| formula | symmetry | functional | elastic stiffness coefficient c33 [GPa] | elastic stiffness coefficient c44 [GPa] | Voigt-Reuss-Hill Poisson ratio ν_VRH | v_L (polycrystal) [km/s] | transverse elastic wave velocity in the polycrystal [km/s] | Θ_D (elastic) [K] |
|---|---|---|---|---|---|---|---|---|
| TiTa2Si2 | P4/mbm | DFT (PBEsol) | 335.1 | 158.5 | 0.228 | 6.153 | 3.653 | 486.6 |
| Ti4NiPt | #123 | DFT (PBEsol) | 209.8 | 86.73 | 0.315 | 5.566 | 2.894 | 392.2 |